First-principles data

compound; method; remark; log10 of the rate constant in cm³ molecule⁻¹ s⁻¹ (100 °C, high-pressure limit); log10 of the rate constant in cm³ molecule⁻¹ s⁻¹ (200 °C, high-pressure limit); log10 of the rate constant in cm³ molecule⁻¹ s⁻¹ (300 °C, high-pressure limit); log10 of the rate constant in cm³ molecule⁻¹ s⁻¹ (400 °C, high-pressure limit)
vapor-phase conversion of NbF5 and AlH3 into NbHF4 and AlH2F by exchange of ligands; transition-state theory with Eckart tunneling on ωB97M-V//ωB97X-D3(BJ); "not checked against measurements; in ωB97M-V at 300 °C it's limited by collisions, so only an upper bound; overstated, as the saddle lies below the reactants"; -9.4; -9.3; -9.3; -9.2
vapor-phase conversion of WF6 and SiH2Cl2 into WClF5 and SiH2ClF by exchange of ligands; transition-state theory with Eckart tunneling on PW6B95-D3(BJ)//ωB97X-D3(BJ); not checked against measurements; -30.8; -27.4; -25.1; -23.5